Simulation summary

Q: What does scalar-relativistic r2SCAN give for the isolated neutral Ar–K diatomic system (lowest-energy state found, with respect to the isolated atoms) (remark: not checked against measurements)?
A: The E_int at R = 1 Å is 95.33 eV, the E_int at R = 1.1 Å is 67.00 eV, the E_int at R = 1.2 Å is 49.29 eV, the E_int at R = 1.3 Å is 36.94 eV, the E_int at R = 1.4 Å is 27.22 eV and the E_int at R = 1.5 Å is 20.02 eV.

Q: What does CCSD(T)//ωB97X-D3(BJ) give for the gas-phase DEA channel TiCl(OH)2 + e⁻ → TiCl(OH)⁻ + OH (remark: not checked against measurements)?
A: The thermodynamic energy threshold E_thr at 0 K is 4.29 eV.

Task: estimate the r2SCAN on r2SCAN+rVV10 geometries result for an O atom (bonded to H and C, and to Hf of the surface; donating an H bond to O) of intact adsorbed MeOH on hydroxylated m-HfO2(-111) with terminal and bridging OH coverages of 2.3 and 2.3 nm⁻² (areal coverage of 0.76 per square nanometer).
Answer: ground-state q_Bader(O) -1.25 e, final-state Bader charge of O, including the core-hole charge -0.76 e and ΔN_Bader of the adsorbate (core-hole state minus ground state, overestimates charge transfer) 0.19

Task: estimate the RPBE//rev-vdW-DF2 result for the reaction 49/6 NiAl(s) + Ni(tmeda)Cl2(g) → 11/6 Ni5Al3(s) + 2 AlN(s) + 2 C(s) + 1/3 [AlCl3]2(g) + 4 CH4(g) (tmeda: tetramethylethylenediamine) (remark: this method missed its lab check, putting depositions too far uphill).
Answer: electronic energy change of the reaction, ΔE -7.34 eV, ΔG_rxn (200 °C, each gas at 1 bar) -9.83 eV, ΔG_rxn (300 °C, each gas at 1 bar) -10.26 eV and ΔG_rxn (400 °C, each gas at 1 bar) -10.68 eV

Task: estimate the r2SCAN-D4//ωB97X-D3(BJ) result for the gas-phase dissociation InMeI2 → InI2 + CH3 (remark: not checked against measurements).
Answer: bond dissociation energy at 0 K 2.23 eV

Task: estimate the PBEsol result for CsCl-type HfOs.
Answer: cell length a 3.224 angstrom
When HfOs (Pm-3m) is measured, a = 3.239 Å (CsCl type).

Q: What does rev-vdW-DF2 on r2SCAN+rVV10 geometries give for one Ta atom on free-standing monolayer 1T-SnS2 with two S vacancies, one in each face and as close as they can be (remark: the same calculation in r2SCAN+rVV10 missed its lab check; a lower state that displaces an atom of the sheet isn't counted)?
A: The binding energy at the most stable site, relative to the free atom (positive = bound) is 7.73 eV and the lowest-energy-site energy with respect to an adatom on the pristine monolayer is -0.31 eV.

Q: What does r2SCAN+rVV10 give for initially bare GaN(10-10), after adsorbing 4.1 HCl per nm² (0.99 nm² cell) (remark: from a provisional projection)?
A: The pre-modification mean ICOHP of the back bonds to N that survive, at surface Ga that becomes bonded to 1 added Cl is -6.69 eV and the bond-averaged ICOHP for intact back bonds from surface Ga with 1 added Cl to neighboring N, after modification is -5.52 eV.

Q: What does transition-state theory on rev-vdW-DF2//r2SCAN+rVV10 give for the reaction ZrCl4 → ZrCl3* + Cl* at a full inhibitor layer of butanethiol (bound by BuSH → C4H9* + S* + ½ H2; 2.7 per nm²), less one molecule per cell, on clean tungsten (110) surface (cell footprint 1.48 nm², gas pressure set to 10 Pa) (remark: not checked against measurements; no saddle was found; the product can fall back, so it assumes a further step that takes 1 s; the products lie above the transition state; with estimated vibrations)?
A: The log10 of net reaction events per site per second at 150 °C, disregarding competing reactions is -2.1, the log10 of net reaction events per site per second at 250 °C, disregarding competing reactions is -1.7 and the log10 of net reaction events per site per second at 350 °C, disregarding competing reactions is -1.4.

Q: What does rev-vdW-DF2 give for the BH3 adsorbate on Ru(10-11)?
A: The shortest B–Ru bond length between adsorbate and surface is 2.17 angstrom, the shortest H–Ru bond length between adsorbate and surface is 1.85 angstrom and the longest B–H bond in the adsorbed species is 1.31 angstrom.

Task: estimate the DD-PBE0 on HSE06 geometries result for the aluminum–vacancy pair (V_Si–Al_Si) in diamond cubic Si (charge -2, spin 1/2, about C2h symmetry, nucleus: Si with 3 Si at 2.35 to 2.41 Å and 1 Al at 2.74 Å, with the most spin, mean of 4 alike).
Answer: net unpaired spin inside the atomic Voronoi polyhedron 0.124 electrons

Q: What does HISS give for H_i in a-Ga-Zn-O (Ga:Zn = 2:1) (remark: a learned potential made the glass; not checked against measurements)?
A: The σ of ε(+1/-1) over sites is 0.21 eV, the site-to-site standard deviation of the +1/-1 thermodynamic transition level, allowing any energy-lowering hop in each charge state is 0.22 eV and the width (standard deviation) of the distribution of (+1/-1) transition levels over sites (charge -1 limited to the hydride form) is 0.23 eV.

Task: estimate the HSE06 on r2SCAN geometries result for an In atom (neighbours O at 2.13, 2.13, 2.14, 2.20, 2.23 and 2.27 Å; nearest metal Ga at 2.99 Å; 2.83 Å from the defect) at interstitial H (charge 0; as H on metal; nearest metals Ga at 2.2 Å, In at 2.8 Å, Ga at 2.8 Å, Ga at 3.0 Å and Ga at 3.1 Å) in amorphous In-Ga-O with In:Ga = 1:5 (remark: a learned potential made the glass; the structure isn't a minimum in HSE06; this form is never the stable one in HSE06).
Answer: s-projected atomic spin population (PAW sphere) -0.002 electrons, p-projected spin density integrated over the atomic PAW sphere -0.002 electrons and d contribution to the atomic spin moment inside the PAW sphere 0.000 electrons

Q: What does r2SCAN+rVV10 give for one NH3 molecule in amorphous silicon oxycarbide with 9% C and no H (modelled as Si42C10O64) (at one cell's bottleneck, in a ring of 9 Si, 2 C and 7 O atoms, centred 1.71 Å from the nearest atom of the undisturbed glass, closest contact N to Si 1.90 Å, at the transition state) (remark: the glass is a bond-switching model; for the intact gas, which may also react with the glass)?
A: The highest harmonic eigenfrequency of the guest with the glass immobilised is 3470 cm^-1, the harmonic vibrational frequency of the guest's 2nd highest mode with the glass atoms frozen is 3430 cm^-1, the 3rd highest harmonic frequency from the guest-only partial Hessian is 3350 cm^-1, the harmonic vibrational frequency of the guest's 4th highest mode with the glass atoms frozen is 1640 cm^-1, the harmonic vibrational frequency of the guest's 5th highest mode with the glass atoms frozen is 1620 cm^-1 and the harmonic vibrational frequency of the guest's 6th highest mode with the glass atoms frozen is 1400 cm^-1.

Task: estimate the r2SCAN + Landauer transport result for NiAl (CsCl structure) Σ3 (112)[1-10] STGB containing interstitial N (solute coverage of 1.24 nm⁻²) (remark: this method missed its lab check on pure metals' clean boundaries).
Answer: change in specific resistance relative to the clean grain boundary 0.188 fΩ m², area-normalized resistance 0.478 fΩ m², 1 − T̄ (T̄ = mean electron transmission probability) 33.3 % and area-normalized Landauer conductance 0.6979 ×10¹⁵ S/m²

Q: What does PBEsol ΔSCF on r2SCAN+rVV10 geometries give for a B atom (in BClH2N; bonded to N and Cl, and to O of the surface) of the adsorbed product of the step O-BCl2* + NH3 → O-BCl(NH2)* + HCl (earlier: BCl3 binds at O-H and loses Cl as HCl) on low-cristobalite SiO2 (101) facet terminated by single silanols at 4.9/nm² (areal coverage of 0.61 per square nanometer) (remark: not checked against measurements; the product may have lower forms)?
A: The XPS chemical shift of B 1s vs. B bonded to 3 Cl in BCl3(g) is -1.54 eV.

Q: What does LAK + Landauer transport give for the Σ33 (118)[1-10] symmetric tilt grain boundary in bcc Mo (remark: the same calculation in r2SCAN missed its lab check)?
A: The area-normalized resistance is 0.744 fΩ m², the 1 − T̄ (T̄ = mean electron transmission probability) is 47.0 % and the area-normalized Landauer conductance is 0.6320 ×10¹⁵ S/m².

Task: estimate the LAK on r2SCAN geometries result for an O atom (bonded to 2 In and 1 Ga; 1.41 Å from the defect) at an O vacancy holding two H (charge +2; as one H on metal and a hydroxyl; the missing O was bonded to 3 In; nearest metals In at 2.0 Å, In at 2.1 Å, In at 2.3 Å, Zn at 3.1 Å and In at 3.2 Å) in amorphous InGaZnO4 (remark: such values missed their lab check; a learned potential made the glass).
Answer: ¹⁷O quadrupole coupling constant (C_Q) 2.89 MHz

Task: estimate the r2SCAN result for interstitial O in amorphous In-Ga oxide (In:Ga = 1:1) (at a site where it rests at charge 0 as a peroxide ion, with O bonded to In at 2.19 Å, In at 2.24 Å, Ga at 2.33 Å, and O bonded to Ga at 1.87 Å, In at 2.36 Å) (remark: a learned potential made the glass; not checked against measurements, and a related check on crystals missed; a single hole may be bound too weakly; one site in one model).
Answer: Ec − ε(0/-1) 0.66 eV, Ec − ε(-1/-2) 0.63 eV, ε(0/-1) − Ev 0.76 eV and ε(-1/-2) − Ev 0.79 eV

Task: estimate the r2SCAN+rVV10 result for one triplet O2 molecule in amorphous SiCN:H with a hydrogen content of 39 at.% (simulation cell Si36N22C28H54) (lowest-energy site in one cell, centered 2.31 Å from the nearest atom of the pristine glass, shortest contact O–H 2.39 Å) (remark: not checked against measurements; the glass is a bond-switching model; the search can miss sites where the gas takes an electron or reacts).
Answer: E(host + dissolved gas) − E(host) − E(free gas) -0.21 eV and vibrational zero-point contribution to the solution energy E_sol 0.03 eV

Q: What does DD-RSH-CAM give for interstitial C in cubic BAs in F-43m (remark: a lower state may be missing; this method missed its lab check)?
A: The maximum stable charge state is 1 e and the lowest stable charge state is -1 e.

Task: estimate the r2SCAN result for an In atom (neighbours O at 2.05, 2.14, 2.20, 2.21 and 2.32 Å; nearest metal Zn at 3.02 Å; 2.32 Å from the defect) at an O vacancy (charge +1; the missing O was bonded to 1 In, 1 Ga and 1 Zn; nearest metals Ga at 2.0 Å, Zn at 2.2 Å, In at 2.3 Å, In at 2.9 Å and Zn at 3.2 Å) in amorphous In-Ga-Zn oxide (In:Ga:Zn = 2:1:3) (remark: a learned potential made the glass; this form is never the stable one in HSE06).
Answer: s-projected atomic spin population (PAW sphere) 0.006 electrons, p-projected spin density integrated over the atomic PAW sphere 0.004 electrons and d contribution to the atomic spin moment inside the PAW sphere 0.003 electrons

Q: What does LDA give for polar orthorhombic ZrO2 with Ti substituting for 6.25% of the cations (Zr30Ti2O64 SQS (one configuration), (001) film strained biaxially by -1%, collective polarization reversal with role reversal of polar and spacer layers) (remark: the same calculation in r2SCAN+rVV10 missed its lab check; real films switch at far lower fields)?
A: The forward intrinsic coercive field (maximum-slope estimate from the switching path) is 10.7 MV/cm and the backward-switching intrinsic Ec, from the steepest gradient of the energy–polarization path is 10.7 MV/cm.

Q: What does optB88-vdW//r2SCAN+rVV10 give for MoO2Cl2 adsorbed on a full inhibitor layer of butanal (bound by butanal → C4H7O* + H*; 3.8 per nm²), less one molecule per cell, on clean TiSi2(001) with the C54 structure (slab cell with a surface area of 1.57 nm²) (remark: not checked against measurements; includes a rearrangement of the surface; the slab has a lower form)?
A: The molecular adsorption energy (negative if bound) is -3.14 eV.

Task: estimate the ωB97M-V/SMD//B3LYP-D4 result for H3PO4-assisted hydrolysis of the Si–N bond in the silicon nitride cluster model Si(NH2)F2-N(SiH3)2 in aqueous solution (1 M etchant, 3 more waters treated explicitly, associative channel) (remark: this method missed its lab check; the change with temperature is unreliable; probably overstates the barrier, as another protonated group would leave first; ωB97M-V's Si-N barriers are far below those from measured etch rates).
Answer: maximum Gibbs energy rise from the reactants or any on- or off-path minimum to a later transition state at 80 °C 64.6 kJ mol⁻¹, log₁₀(k_TST/s⁻¹) per bond (80 °C, [etchant] = 1 M) 3.3, maximum Gibbs energy rise from the reactants or any on- or off-path minimum to a later transition state at 160 °C 69.0 kJ mol⁻¹ and log₁₀(k_TST/s⁻¹) per bond (160 °C, [etchant] = 1 M) 4.6

Task: estimate the LDA on r2SCAN+rVV10 geometries result for an unsupported 2-cation-layer (001) slab cleaved from ferroelectric o-Hf0.5Zr0.5O2 (Pca21) (bulk Ps along c, interleaved Hf and Zr atomic layers, nothing adsorbed, faces named from the direction of Ps as cut) (remark: not checked against measurements).
Answer: parent-crystal ΔE vs. bulk monoclinic (P21/c) 43.9 meV per cation

Task: estimate the PBEsol + non-self-consistent spin-orbit coupling on rescaled r2SCAN geometries result for a freestanding NW (wire axis ∥ [100], D = 1.58 nm) of cubic PtAl in No. 198 (wire stoichiometry Al33Pt33, 66 atoms in the 1D unit cell, temperature 300 K, axial current flow) (remark: not checked against measurements; the k-mesh may miscount a channel).
Answer: ballistic conductance Gb 4.79 G₀, ballistic Landauer conductance per cross-sectional area G/A 0.190 ×10¹⁵ S/m², area-normalized ballistic conductance relative to bulk 0.960 and bulk-normalized conductivity (CRTA, same τ as bulk) 0.510

Q: What does PBEsol give for perovskite-type BaZrO3 (pseudomorphic (001) layer, in-plane strain εxx = εyy = -2%, I4/mcm, pseudocubic axes b ≥ a, one domain, constant-strain conditions at 0 K) (remark: not checked against measurements)?
A: The average static dielectric constant is 44.5, the out-of-plane static dielectric constant is 61.3, the εa(0) is 36.2, the static κ along the b axis is 36.2 and the static dielectric constant along c is 61.3.

Q: What does ωB97M-V//ωB97X-D3(BJ) give for gaseous Si(vinyl)Cl (name: chloro(vinyl)silicon)?
A: The Si 3p character of the added electron's orbital in the geometry-optimised anion is 67 %, the C 2p character of the added electron's orbital in the geometry-optimised anion is 26 %, the Cl 3p character of the added electron's orbital in the geometry-optimised anion is 5 % and the RMS radius of the excess-electron orbital in the relaxed anion is 2.2 angstrom.

Q: What does HSE06 + transition-state theory with r2SCAN prefactors give for H_i in a-In-Ga-O (In:Ga = 1:2) (180-atom model no. 5) (remark: a learned potential made the glass; the activation energy is too high, to judge by measurements)?
A: The log10 D_eff [cm²/s] (T = 100 °C, EF = CBM, trapping at q = -1) is -18.2, the log10 D_eff [cm²/s] (T = 200 °C, EF = CBM, trapping at q = -1) is -14.5, the log10 D_eff [cm²/s] (T = 300 °C, EF = CBM, trapping at q = -1) is -12.1 and the log10 D_eff [cm²/s] (T = 400 °C, EF = CBM, trapping at q = -1) is -10.4.

Q: What does HSE06 on r2SCAN geometries give for an In atom (bonded to 5 O; 3.96 Å from the defect) at interstitial H (charge +1; as a hydroxyl; nearest metals In at 2.3 Å, Zn at 2.5 Å, In at 2.6 Å, In at 2.6 Å and In at 2.9 Å) in amorphous In-Zn-O with In:Zn = 1:1 (remark: such values missed their lab check, which had only other elements; a learned potential made the glass)?
A: The ¹¹⁵In quadrupolar coupling constant C_Q is 185 MHz.

Task: estimate the ωB97M-V//ωB97X-D3(BJ) result for gaseous SnCl2 (name: tin dichloride) (remark: not checked against measurements).
Answer: vertical ionization energy 10.19 eV, adiabatic ionisation potential (AIP) 9.94 eV, EA_v 1.36 eV, adiabatic electron affinity 1.60 eV and first VDE of the corresponding monoanion 1.75 eV